First-principles data

crystal & system & theory & remark & net spin magnetic moment in charge state -1 [μB] & length of the shortest bond formed by the H atom, with Si, charge state -1 [Å] & q_IAO(H), charge state -1 [e] \\
\hline
interstitial H near the interface of SiO2 on the polar faces of 4H-SiC (model 3) & 4.9 Å into the 4H-SiC from interface 1, the Si face, (0001), of 4H-SiC against SiO2, bonded to 1 C + 1 Si at charge +1, bonded to 3 Si at charge -1 & HSE06 & one site in one model & 0.00 & 1.744 & -0.30 \\